Computed values

[RPBE//r2SCAN+rVV10] β-Si₃N₄(0001) terminated with 6.0 NH₂ and 6.0 NH groups per nm², reaction N-SiBr3* + NH3 → N-SiBr2(NH2)* + HBr (co-reactant's ligand exchange; following N-H* + SiBr4 → N-SiBr3* + HBr; the grafted Si is bonded to one NH of the surface), 1.50 nm² cell (remark: r2SCAN+rVV10 missed its lab check on barriers): activation barrier (largest rise from a minimum to a saddle) = 0.59 eV, transition-state energy (relative to the separated reactants) = 0.74 eV, reverse barrier (largest rise from a minimum to a saddle) = 0.56 eV, overall barrier (largest rise from any state to a later one, desorption included) = 0.74 eV
[HSE06-D3(BJ)//r2SCAN+rVV10] Si(111), with one OH on each top Si atom, etch step (*Si)3Si(OH) + H2O(g) + H2O(g) → (*Si)2Si(OH)2 + *SiH + H2O(g) (H2O breaking the Si-Si back bond, with a second H2O as the proton's relay), 1.15 nm² cell (remark: r2SCAN+rVV10 missed its lab check on barriers; a barrierless path may exist; a higher saddle may lie on the way; the saddle covers only a later part of the step): activation barrier (from the adsorbed state) = 2.67 eV, transition-state energy (relative to the separated reactants) = 1.02 eV
[rev-vdW-DF2//r2SCAN+rVV10] hydroxylated rutile SnO₂(110) with 4.7 terminal OH and 4.7 bridging OH per nm², reaction O-H* + TiCl4 → O-TiCl3* + HCl (first ligand exchange), 1.29 nm² cell (remark: r2SCAN+rVV10 missed its lab check on barriers; sensitive to the slab's thickness; the saddle may be that of another motion): activation barrier (from an intermediate) = 0.75 eV, transition-state energy (relative to the separated reactants) = -0.16 eV, reverse barrier (from an intermediate) = 0.50 eV
[ωB97M-V//r2SCAN+rVV10] low-cristobalite SiO₂(101) with 4.9 single silanol groups per square nanometre, reaction O-Ni(acac)* + N2H4 → O-Ni(NHNH2)* + Hacac (co-reactant's ligand exchange; following O-H* + Ni(acac)2 → O-Ni(acac)* + Hacac; the grafted Ni is bonded to one O and one OH of the surface), 1.63 nm² cell (remark: r2SCAN+rVV10 missed its lab check on barriers; a spin crossing wasn't calculated): activation barrier (from the adsorbed state) = 1.36 eV, transition-state energy (relative to the separated reactants) = 0.38 eV, reverse barrier (largest rise from a minimum to a saddle) = 0.04 eV, overall barrier (largest rise from any state to a later one, desorption included) = 2.69 eV
[RPBE//r2SCAN+rVV10] clean GaAs(111)A-2×2, reaction H2O(g) → OH* + H* (dissociative adsorption; OH goes to the Ga atom and H to the As atom) at two bonded surface atoms (bare Ga and bare As), 1.66 nm² cell (remark: r2SCAN+rVV10 missed its lab check on barriers): activation barrier (from the adsorbed state) = 1.29 eV, transition-state energy (relative to the separated reactants) = 1.20 eV, reverse barrier = 0.93 eV
[r2SCAN+rVV10] (111)A-oriented InP with a clean 2×2 surface, reaction Sb(CH3)3(g) → Sb(CH3)2* + CH3* (dissociative adsorption; Sb(CH3)2 goes to the P atom and CH3 to the In atom) at two bonded surface atoms (bare In and bare P), 1.80 nm² cell (remark: this method missed its lab check on barriers; a higher saddle may lie on the way; a spin crossing wasn't calculated; its electronic state is in doubt; the path was followed in a higher electronic state): activation barrier (from the adsorbed state) = 1.73 eV, transition-state energy (relative to the separated reactants) = 0.97 eV, reverse barrier (from an intermediate) = 1.44 eV
[r2SCAN+rVV10] α-AlF₃ (011̄2) surface with one additional AlF₃ unit on it, ligand transfer F* + TiCl4 → Cl* + TiFCl3, which hands Cl to the added Al atom (originally bonded to 5 F; already with 2 Cl in place of as many F), 1.92 nm² cell (remark: this method missed its lab check on barriers; a higher saddle may lie on the way; a lower path may exist; other bonds change too; the barrier may be largely the molecule's release from another site): activation barrier (from the adsorbed state) = 0.87 eV, transition-state energy (relative to the separated reactants) = -0.81 eV, reverse barrier (from the adsorbed products) = 0.42 eV
[RPBE//r2SCAN+rVV10] NH₂/OH/NH-terminated a-Si₂N₂O (1.7, 3.4 and 3.4 groups/nm², respectively), etch step (*N)(*O)2SiF + H2O(g) → (*N)(*O)SiF(OH) + *OH (H2O breaking the Si-O back bond), at the Si that starts bonded to F at 1.59, O at 1.62, O at 1.62 and N at 1.70 Å, whose 1.62 Å bond breaks, 1.18 nm² cell (remark: r2SCAN+rVV10 missed its lab check on barriers; its edge-sharing tetrahedra may be unusually reactive; one patch of a glass that a learned potential made; one site of one small amorphous model; the surface is metastable, as it has a lower form): activation barrier (from the adsorbed state) = 1.67 eV, transition-state energy (relative to the separated reactants) = 1.23 eV, reverse barrier = 0.93 eV
[HSE06-D3(BJ)//r2SCAN+rVV10] surface-chlorinated monoclinic HfO₂(1̄11) (Cl coverage: 9.2 atoms/nm²), ligand transfer Cl* + H(Me2amd) → Me2amd* + HCl (Me2amd = N,N'-dimethylacetamidinate), which hands Me2amd to a top Hf atom (originally bonded to 4 O and 3 Cl), 1.31 nm² cell (remark: r2SCAN+rVV10 missed its lab check on barriers; a lower path may exist; a surface atom is also pulled from its site; includes the strain of a crowded layer; the saddle may be that of another motion): activation barrier (from the adsorbed state) = 2.54 eV, transition-state energy (relative to the separated reactants) = 1.98 eV
[r2SCAN+rVV10] clean InN(0001̄)-(2×2) surface with In adatoms, reaction N2H4(g) → N2H3* + H* (dissociative adsorption; N2H3 goes to the In adatom and H to the N rest atom) at an adatom and the nearest rest atom (bare In and bare N), 1.30 nm² cell (remark: this method missed its lab check on barriers): activation barrier (from the adsorbed state) = 0.28 eV, transition-state energy (relative to the separated reactants) = -1.24 eV, reverse barrier = 1.26 eV
[rev-vdW-DF2//r2SCAN+rVV10] bare InAs(110), reaction Ti(NMe2)4 → Ti(NMe2)3* + NMe2* (dissociative adsorption), 1.57 nm² cell (remark: r2SCAN+rVV10 missed its lab check on barriers; a higher saddle may lie on the way; the saddle covers only a later part of the step): activation barrier (from the adsorbed state) = 0.54 eV, transition-state energy (relative to the separated reactants) = -0.46 eV, overall barrier (largest rise from any state to a later one) = 0.54 eV
[rev-vdW-DF2//r2SCAN+rVV10] amorphous Al2O3 with 7.2 F per nm², ligand transfer F* + Zn(CH3)2 → CH3* + ZnF(CH3), which hands CH3 to a top Al atom (originally bonded to 2 O and 2 F), 1.11 nm² cell (remark: r2SCAN+rVV10 missed its lab check on barriers; one patch of a glass that a learned potential made; the surface is metastable, as it has a lower form): activation barrier (from the adsorbed state) = 0.54 eV, transition-state energy (relative to the separated reactants) = 0.10 eV, reverse barrier (from the adsorbed products) = 0.86 eV
[ωB97M-V//r2SCAN+rVV10] hydroxylated (0001) slab of hexagonal La₂O₃ bearing 10.0 OH per square nanometer of surface, reaction O-AlMe2* + H2O → O-AlMe(OH)* + CH4 (co-reactant's ligand exchange; following O-H* + AlMe3 → O-AlMe2* + CH4; the grafted Al is bonded to one O and one OH of the surface), 1.20 nm² cell (remark: r2SCAN+rVV10 missed its lab check on barriers; a higher saddle may lie on the way; the barrier may be largely the molecule's release from another site): activation barrier (from the adsorbed state) = 1.19 eV, transition-state energy (relative to the separated reactants) = 0.22 eV, reverse barrier (from the adsorbed products) = 1.99 eV
[r2SCAN+rVV10] (101̄0) face of AlN with all outermost Al singly NH₂-terminated and all outermost N singly H-terminated, reaction N-AlMe2* + H → N-AlMe(CH2)* + H2 (hydrogen abstraction by a radical; following N-H* + AlMe3 → N-AlMe2* + CH4; the grafted Al is bonded to one N and one NH2 of the surface), 0.93 nm² cell (remark: not checked against measurements): activation barrier (from the adsorbed state) = 0.32 eV
[HSE06-D3(BJ)//r2SCAN+rVV10] hydroxyl-terminated β-Ga₂O₃(010), 5.8 terminal OH and 5.8 bridging OH per nm², reaction O-H* + Sn(iPr)(NMe2)3 → O-Sn(iPr)(NMe2)2* + HNMe2 (first ligand exchange), 1.37 nm² cell (remark: r2SCAN+rVV10 missed its lab check on barriers; a lower path may exist): activation barrier (from the adsorbed state) = 0.21 eV, transition-state energy (relative to the separated reactants) = -1.15 eV, reverse barrier (from the adsorbed products) = 0.47 eV, overall barrier (largest rise from any state to a later one, desorption included) = 0.23 eV
[HSE06-D3(BJ)//r2SCAN+rVV10] otherwise H-covered Ge(001)-2×1, reaction InCl3(g) → InCl2* + Cl* (dissociative adsorption) at the two atoms of one dimer (bare Ge and bare Ge), 2.56 nm² cell (remark: r2SCAN+rVV10 missed its lab check on barriers; a higher saddle may lie on the way; no saddle was found): activation barrier (from the start of the path) = 0.07 eV
[r2SCAN+rVV10] hydroxylated w-ZnO(101̄0) (3.0 terminal OH, 3.0 bridging OH and 3.0 H₂O per nm²), reaction O-H* + Ta(NMe2)5 → O-Ta(NMe2)4* + HNMe2 (first ligand exchange), 1.34 nm² cell (remark: this method missed its lab check on barriers; a barrierless path may exist; crowded by its periodic images): activation barrier (from the adsorbed state) = 0.05 eV, transition-state energy (relative to the separated reactants) = -1.04 eV, reverse barrier (from the adsorbed products) = 0.34 eV
[rev-vdW-DF2 on r2SCAN+rVV10 geometries] silicon-rich hydrogenated amorphous silicon nitride (SiN:H) with 13% H (modelled as Si52N56H16), reaction Si-H + NH3 → Si-NH2 + H2 of one molecule with one Si-H bond, at the bond with the lowest transition state found (remark: barely checked against measurements; the glass is a bond-switching model; probably about 0.2 eV too low, to judge by coupled cluster on molecules): activation barrier (from the molecule's lowest state beside the bond) = 1.20 eV
[rev-vdW-DF2 on r2SCAN+rVV10 geometries] vitreous WO₃, reaction W-O + HF → W-F + H-O of one molecule with one W-O bond, at the bond with the lowest transition state found (remark: barely checked against measurements; a learned potential made the glass; its cells are open ones, with large voids; probably about 0.2 eV too low, to judge by coupled cluster on molecules; the search is unsure in glasses with a metal; the molecule may have easier ways to react; the attacked bond doesn't fully break; a higher saddle may lie on the way): activation barrier (from the molecule's lowest state beside the bond) = 0.05 eV
[rev-vdW-DF2//r2SCAN+rVV10] clean In₀.₅Ga₀.₅As(110) surface, etch step (*As)2(*AsBr)InBr → the surface without it + InBr(g) (InBr leaving; once the site has reacted with 1 Br2), 1.46 nm² cell (remark: not checked against measurements; it's only for a move to another site; the alloy is an ordered stand-in; the saddle may be that of another motion): activation barrier = 1.66 eV, reverse barrier (from the adsorbed products) = 0.64 eV, overall barrier (largest rise from any state to a later one, desorption included) = 1.95 eV
[rev-vdW-DF2//r2SCAN+rVV10] otherwise H-terminated Ge(111), reaction CH3* + H* → CH4(g) (recombinative desorption) at two neighbouring top atoms (Ge-CH3 and Sn-H), 1.25 nm² cell (remark: r2SCAN+rVV10 missed its lab check on barriers): activation barrier = 1.98 eV, reverse barrier (from the adsorbed products) = 1.67 eV
[RPBE//r2SCAN+rVV10] MgF2(110), ligand transfer F* + HBr → Br* + HF, which hands Br to a top Mg atom (originally bonded to 5 F), 1.58 nm² cell (remark: r2SCAN+rVV10 missed its lab check on barriers; no saddle was found; the ligand ends on another atom): activation barrier (from the adsorbed state) = 0.86 eV
[r2SCAN on r2SCAN+rVV10 geometries] vitreous Ta₂O₅, reaction Ta-O + CH3OH → Ta-OCH3 + H-O of one molecule with one Ta-O bond, at the bond with the lowest transition state found (remark: barely checked against measurements; a learned potential made the glass; probably about 0.2 eV too low, to judge by coupled cluster on molecules; the search is unsure in glasses with a metal; the attacked bond doesn't fully break): activation barrier (from the molecule's lowest state beside the bond) = 0.38 eV
[r2SCAN+rVV10] otherwise bare GaN(112̄0) surface, reaction N2H4(g) + H* → N2H3* + H2(g) (exchange with a surface group; the molecule's H atom bonds to the surface group's H atom, and the rest of the molecule stays on the surface) at a surface Ga atom, 1.14 nm² cell (remark: not checked against measurements): activation barrier (from the adsorbed state) = 1.70 eV, transition-state energy (relative to the separated reactants) = -0.36 eV, reverse barrier (from the adsorbed products) = 0.57 eV